DFT results

Within DFT-r2SCAN, KIn₄(102) (space group I4/mmm, No. 139) is found to have a work function of 3.47 eV.
Within r2SCAN+rVV10, Ca₆Ag₂SnTe₃ (space group C2/m, No. 12) is found to have a computed band-gap energy of 0.18 eV.
Within DFT-HSE06, Ag₃VS₄ (space group I4̄2m, No. 121) is found to have a computed Eg^dir of 1.58 eV and a computed band gap with SOC of 1.04 eV.
Within DFT-PBEsol, La5RhTe4 (space group P4/nmm) is found to have a bulk modulus of 58 GPa.
Within r2SCAN+D4, V₃Te₃I(0001) (space group P3m1, No. 156) is found to have an E_surf of 0.12 J/m².
alpha-quartz-type GaAsO₄ (space group P3₁21, No. 152) was studied in r2SCAN+rVV10, averaged at 300 K, where its average hole effective mass equals 12.67 m_0.
Within r2SCAN+rVV10, MoTeF₁₀ (space group P2₁, No. 4) is found to have a bulk modulus of 13 GPa.
Mn₂FeAl₃(001) (space group P4/mmm, No. 123) (sites: 1) was studied in RPA, on RPBE's structures, where its RPA adsorption energy of H equals -0.24 eV.
α-NdIr₂Si₂(001) was studied in DFT-r2SCAN, where its E_surf equals 1.56 J/m².
Within optB86b-vdW, Cs3Li2SiAs3 (space group C2/m) is found to have a computed band-gap energy of 1.24 eV.
Rb₂Si₁₀O₂₁ (space group P1̄, No. 2) was studied in DFT-HSE06, where its computed Eg^dir equals 6.38 eV.
SrZnSi (space group P6₃/mmc, No. 194) was studied in DFT-r2SCAN, where its mass density equals 4.21 g/cm³, its decomposition energy ΔEd (compound minus competing phases) equals -58 meV per atom, its cohesive energy equals 3.16 eV/atom and its D(EF) equals 0.17 per eV per atom. Experimentally, it has a density of 4.13 g/cm³ (Ni2In type, direct density measurement).